Computed values

With RPBE on r2SCAN geometries, we obtain for Pt on Ti's site in amorphous Ti47N33O20 (mean over sites) (remark: not checked against measurements; a learned potential made the glass; other atoms move most in some hops; some hops don't start from their lowest state; only 1 site gave a value; sites were chosen for an easy hop of the host's atom) a migration barrier into a neighboring Ti vacancy of 0.54 eV.